Simulation summary

## vacant O site near the amorphous HfO2/monolayer WS2 interface, site in the amorphous HfO2 film, 3.0 Å off interface 2, CN = 4 (Hf)
HISS results
remark: one site in one model; shallow levels aren't counted; a nearby site is lower; a lower state of another sort isn't counted; a lower structure may be missing
energetically favored charge state across the whole bandgap of monolayer (ML) WS2: 2 e